First-principles data

[r2SCAN on r2SCAN+rVV10 geometries] a free-standing (011) film of 8 cation layers cut from non-polar orthorhombic (Pbcn) ZrO2, indexed on a 5.0 × 5.6 × 5.2 Å cell, with 3 H2O taken up on each face per 38 Å² cell (remark: the same calculation in r2SCAN+rVV10 missed its lab check; the Pbcn crystal isn't quite a minimum): surface energy σ (mean of both faces, relative to the crystal and free H2O at 0 K) = -0.18 J/m^2
[r2SCAN on r2SCAN+rVV10 geometries] free-standing (-101) slab of monoclinic (P21/c) Hf0.5Zr0.5O2 with 8 cation layers, Hf and Zr in alternate planes, 2×1 cell, bare (remark: not checked against measurements): surface energy σ (mean of both faces) = 1.53 J/m^2, ΔE vs. bulk monoclinic (P21/c) = 417.4 meV per cation, unsigned vacuum potential jump ΔV_vac between opposite faces = 0.00 eV